Calculated properties

| Formula | System | Functional | Remark | Result |
|---|---|---|---|---|
| aqueous cleavage of the Si-Si bond of SiH-Si at a corner of a ten-atom cage cut from silicon and capped with H, as on a (111) face (a cluster model of silicon) by acid hydrolysis with H3O⁺ | 3 further explicit waters, etchant at 1 mol/L, direct path with no adduct | LC-ωPBE-D3(BJ)/SMD//B3LYP-D4 | this method missed its lab check; probably too high, as the hydronium must stay beside the bond | Gibbs energy of activation at 25 °C taken as the largest increase from the reactants or any preceding minimum 205.1 kJ mol⁻¹; common logarithm of the transition-state theory (TST) rate per bond per second in 1 molar etchant at 25 °C -23.1 |
| the aqueous cleavage of the Al-N bond of Al(OH)F(H2O)-NHAl(OH)2(H2O) (a cluster model of AlN) by HF with H3O⁺ | 3 further explicit waters, etchant at 1 mol/L, its parts already together, a path on which the metal first binds the new group | LC-ωPBE-D3(BJ)/SMD//B3LYP-D4 | this method missed its lab check; the metal has fewer neighbors than in many solids, so may react far more easily than its film; the metal may hold too few waters; ωB97M-V's barriers on metals are below measured ones; forms with a further bridge, which can be much lower, were left out | Gibbs energy of activation at 25 °C taken as the largest increase from the reactants or any preceding minimum 56.2 kJ mol⁻¹; lg(k/s⁻¹) per bond from Eyring theory at 25 °C and c(preassociated etchant) = 1 mol/L 2.9 |
| acid hydrolysis of the Mo–O bond in the MoO3 cluster model MoO2(OH)-OMoO2OH by aqueous H3O⁺ | 3 further explicit waters, etchant at 1 mol/L, hydrolysis | ωB97M-V/SMD//B3LYP-D4 | this method missed its lab check; the metal has fewer neighbors than in many solids, so may react far more easily than its film; the metal may hold too few waters; ωB97M-V's barriers on metals are below measured ones; forms with a further bridge, which can be much lower, were left out | Gibbs energy of activation at 25 °C taken as the largest increase from the reactants or any preceding minimum 48.1 kJ mol⁻¹; common logarithm of the transition-state theory (TST) rate per bond per second in 1 molar etchant at 25 °C 4.4 |
| the aqueous cleavage of the Mo-O bond of MoO2(OH)-OMoO2OH (a cluster model of MoO3) by HF2⁻ | 3 further explicit waters, etchant at 1 mol/L, a path on which the metal first binds the new group | LC-ωPBE-D3(BJ)/SMD//B3LYP-D4 | this method missed its lab check; a lower path may exist; the metal has fewer neighbors than in many solids, so may react far more easily than its film; the metal may hold too few waters; ωB97M-V's barriers on metals are below measured ones; forms with a further bridge, which can be much lower, were left out | Gibbs energy of activation at 25 °C taken as the largest increase from the reactants or any preceding minimum 25.4 kJ mol⁻¹; common logarithm of the transition-state theory (TST) rate per bond per second in 1 molar etchant at 25 °C 8.3 |
| reaction in water of the HF2⁻ anion with the silicon nitride model compound Si(OH)3-NH2 to break the Si–N bond | 1 further explicit water, etchant at 1 mol/L, associative path | ωB97M-V/SMD//B3LYP-D4 | this method missed its lab check; with so few waters the barrier may be far off; ωB97M-V's Si-N barriers are far below those from measured etch rates | Gibbs energy of activation at 25 °C taken as the largest increase from the reactants or any preceding minimum 47.1 kJ mol⁻¹; common logarithm of the transition-state theory (TST) rate per bond per second in 1 molar etchant at 25 °C 4.5; base-10 logarithm of the second-order rate constant per bond in L/(mol·s) from the Eyring equation at 25 °C and infinite dilution 4.5 |
| aqueous H2O2/NH3 oxidation of the Si-H bond, with Si(SiH3)2F-H as a cluster model of silicon | 3 further explicit waters, etchant at 1 mol/L, its parts already together, multistep oxidation | LC-ωPBE-D3(BJ)/SMD//B3LYP-D4 | this method missed its lab check | Gibbs energy of activation at 25 °C taken as the largest increase from the reactants or any preceding minimum 87.4 kJ mol⁻¹; lg(k/s⁻¹) per bond from Eyring theory at 25 °C and c(preassociated etchant) = 1 mol/L -2.5 |
| the aqueous cleavage of the Si-N bond of SiF2-NH in the ring SiF2NH(SiH2NH) (a cluster model of silicon nitride) by HF | 3 further explicit waters, etchant at 1 mol/L, an alternative to the lowest path found, associative path | LC-ωPBE-D3(BJ)/SMD//B3LYP-D4 | this method missed its lab check; ωB97M-V's Si-N barriers are far below those from measured etch rates | Gibbs energy of activation at 25 °C taken as the largest increase from the reactants or any preceding minimum 40.0 kJ mol⁻¹ |
| HF-induced splitting of Sc(OH)2(H2O)-NHSc(OH)2(H2O) (ScN model cluster) at its Sc–N bond with H3O⁺ as co-reactant under aqueous conditions | 3 further explicit waters, etchant at 1 mol/L, its parts already together, a path on which the metal first binds the new group | PBE0-D3(BJ)/SMD//B3LYP-D4 | this method missed its lab check; the metal has fewer neighbors than in many solids, so may react far more easily than its film; the metal may hold too few waters; ωB97M-V's barriers on metals are below measured ones; forms with a further bridge, which can be much lower, were left out | Gibbs energy of activation at 25 °C taken as the largest increase from the reactants or any preceding minimum 42.6 kJ mol⁻¹; lg(k/s⁻¹) per bond from Eyring theory at 25 °C and c(preassociated etchant) = 1 mol/L 5.3 |
| rupture of the Si–F bond on acid (H3O⁺) hydrolysis of Si(OH)3-F in water | 2 further explicit waters, etchant at 1 mol/L, associative path | PBE0-D3(BJ)/SMD//B3LYP-D4 | this method missed its lab check; probably too high, as the hydronium must stay beside the bond | Gibbs energy of activation at 25 °C taken as the largest increase from the reactants or any preceding minimum 88.6 kJ mol⁻¹; common logarithm of the transition-state theory (TST) rate per bond per second in 1 molar etchant at 25 °C -2.7 |
| edge Si-H bond cleavage of SiH-H by NH2O⁻ in water, on a ten-atom Si cage terminated with H like a (100) face (silicon cluster model) | 3 further explicit waters, etchant at 1 mol/L, associative path | LC-ωPBE-D3(BJ)/SMD//B3LYP-D4 | this method missed its lab check | Gibbs energy of activation at 25 °C taken as the largest increase from the reactants or any preceding minimum 67.7 kJ mol⁻¹; common logarithm of the transition-state theory (TST) rate per bond per second in 1 molar etchant at 25 °C 0.9 |
| Si–C bond breaking by HF2⁻ ions in aqueous solution for SiF3–C2H5, a cluster model of an unexposed or plasma-treated low-k dielectric film | 3 further explicit waters, etchant at 1 mol/L, associative path | DLPNO-CCSD(T)/CBS//B3LYP-D4 plus ωB97M-V/SMD solvation | this method missed its lab check | Gibbs energy of activation at 25 °C taken as the largest increase from the reactants or any preceding minimum 123.4 kJ mol⁻¹; common logarithm of the transition-state theory (TST) rate per bond per second in 1 molar etchant at 25 °C -8.8 |
| aqueous cleavage of the Si-O bond of Si(C(CH3)3)(CH3)2-OSiH3 (a cluster model of a silylated oxide or low-k film) by F⁻ | 3 further explicit waters, etchant at 1 mol/L, an alternative to the lowest path found, direct path with no adduct | PBE0-D3(BJ)/SMD//B3LYP-D4 | this method missed its lab check | Gibbs energy of activation at 25 °C taken as the largest increase from the reactants or any preceding minimum 119.6 kJ mol⁻¹ |
| the aqueous oxidation of the Si-H bond of Si(OSiH3)(SiH3)2-H (a cluster model of silicon's native oxide) by H2SO5 | 3 further explicit waters, etchant at 1 mol/L, its parts already together, one-step oxidation | PBE0-D3(BJ)/SMD//B3LYP-D4 | this method missed its lab check; another saddle is lower in this method | Gibbs energy of activation at 25 °C taken as the largest increase from the reactants or any preceding minimum 120.9 kJ mol⁻¹; lg(k/s⁻¹) per bond from Eyring theory at 25 °C and c(preassociated etchant) = 1 mol/L -8.4 |
| aqueous-phase reaction of OH⁻ and N(CH3)4⁺ with the silicon cluster model SiHF2-SiH3 that breaks the Si–Si bond | 3 further explicit waters, etchant at 1 mol/L, its parts already together, associative path | ωB97M-V/C-PCM//B3LYP-D4 | this method missed its lab check | Gibbs energy of activation at 25 °C taken as the largest increase from the reactants or any preceding minimum 47.9 kJ mol⁻¹; lg(k/s⁻¹) per bond from Eyring theory at 25 °C and c(preassociated etchant) = 1 mol/L 4.4 |
| Si-O acid hydrolysis step in wet etching of Zr silicate with aqueous H3O⁺ (cluster model SiF3-OZr(OH)3) | 3 further explicit waters, etchant at 1 mol/L, associative path | PBE0-D3(BJ)/SMD//B3LYP-D4 | this method missed its lab check; the metal has fewer neighbors than in many solids, so may react far more easily than its film; the metal may hold too few waters; forms with a further bridge, which can be much lower, were left out | Gibbs energy of activation at 25 °C taken as the largest increase from the reactants or any preceding minimum 57.1 kJ mol⁻¹; common logarithm of the transition-state theory (TST) rate per bond per second in 1 molar etchant at 25 °C 2.8 |
| aqueous oxidation of the Si-H bond of Si(OH)3-H by H2O2 with F⁻ | 3 further explicit waters, etchant at 1 mol/L, its parts already together, an alternative to the lowest path found, multistep oxidation | r2SCAN-D4/SMD//B3LYP-D4 | this method missed its lab check | Gibbs energy of activation at 25 °C taken as the largest increase from the reactants or any preceding minimum 68.1 kJ mol⁻¹ |